First-principles data

DFT-PBEsol run on Al1 Cu2 Sc1 Se4 in Aem2 (remark: doubtful: the gap is so narrow that the bands may be inverted) finished: electron band mass = 0.23 m_0
DFT-r2SCAN run on Ba4 S1 Se4 Sr1 in Immm (remark: doubtful) finished: electron band mass = 0.42 m_0
PBEsol+D3(BJ) run on Cs1 Hg1 N3 O6 in R3, -4.5% (0001) biaxial strain finished: electron band mass = 0.38 m_0
DFT-r2SCAN run on Ca6 N6 O1 W2 in R-3, at a pressure of 9 GPa finished: electron band mass = 1.33 m_0
DFT-PBEsol run on As4 Ga6 In1 P3 in R3m finished: electron band mass = 0.05 m_0
DFT-r2SCAN run on hexagonal Al4SiC4, at a pressure of 3 GPa finished: electron band mass = 0.33 m_0
DFT-PBEsol run on Ga2 O6 Sn1 Zn1 in R3 finished: electron band mass = 0.20 m_0
DFT-PBEsol run on ScNaSnS4 in Imma finished: electron band mass = 0.20 m_0
BLYP run on Mg1 O3 Sn2 in Pmn21, under biaxial strain of +2% in the (001) plane, other dimensions fixed finished: electron band mass = 0.48 m_0
PBEsol+D3(BJ) run on Ga8 P7 Sb1 in I-42m finished: electron band mass = 0.14 m_0
LDA+SOC run on As2 Li2 Th1 in P-3m1 finished: electron band mass = 0.47 m_0
PBEsol+D3(BJ) run on Al2 O6 Sr3 in I4/mmm, +1.2% (100) biaxial strain finished: electron band mass = 0.53 m_0
DFT (LDA) run on okayamalite (Ca2B2SiO7), uniaxial ε_[100] = +2%, ε_⊥ = 0 finished: electron band mass = 0.57 m_0
BLYP+D3 run on Cd3 Mg1 S2 Te2 in Pmm2, +1.6% (100) biaxial strain finished: electron band mass = 0.11 m_0
DFT-HSE06 run on Au1 Br4 Cl2 Cs2 Cu1 in I4/mmm, uniaxial strain ε = -2% along [100] finished: electron band mass = 0.51 m_0
rev-vdW-DF2 run on Bi2 S1 Sb2 Te5 in R3m, uniaxial strain ε = +1% along [11-20] (remark: doubtful: the gap is so narrow that the bands may be inverted) finished: electron band mass = 0.16 m_0